Computed values

* rhodium(III) bromide (C2/m), at 2 GPa: HSEsol calculated electronic band gap 2.45 eV
* NaSrHgBi (F-43m): HSE06 formation energy per atom -0.67 eV atom⁻¹
* germanium tetrafluoride (I-43m), at 6 GPa: HSE06+D3 (remark: without LO-TO splitting) ω_max(Γ) 771 cm-1
* YScSn (P4/nmm): MACE-MPA-0 (machine-learned potential) elastic tensor component C44 34.13 GPa, polycrystalline Poisson's ratio ν (Hill average) 0.242, longitudinal sound speed in the polycrystalline material 4.545 km s⁻¹, transverse sound velocity v_t of the polycrystalline aggregate 2.651 km s⁻¹, Debye temperature derived from elastic moduli 292.4 K